{"formula": "Y6Ni2Hg(1 0 0) surface", "sg": "#71", "xc": "DFT-r2SCAN", "remark": "on (100)", "barrier to splitting gaseous H2 in r2SCAN [eV]": 0}
{"formula": "Zn3TeSe2(0 1 0) surface", "sg": "#9", "xc": "DFT-r2SCAN", "remark": "on (010), next to Se and Zn", "barrier to splitting gaseous H2 in r2SCAN [eV]": 1.225, "energy of H2's fragments side by side in r2SCAN [eV]": 1.05, "transition-state energy for splitting H2 in r2SCAN [eV]": 1.23}
{"formula": "BaPdGe(1 1 1) surface", "sg": "#198", "xc": "the study of a molecule's splitting in DFT (r2SCAN, on a path from the gas that only a learned potential relaxed)", "remark": "on the first side of (111)", "barrier to splitting gaseous H2 in r2SCAN [eV]": 0}
{"formula": "Sc3InS(1 0 1) surface", "sg": "#62", "xc": "the study of a molecule's splitting in DFT (r2SCAN, on a path from the gas that only a learned potential relaxed)", "remark": "on (101)", "barrier to splitting gaseous H2 in r2SCAN [eV]": 0}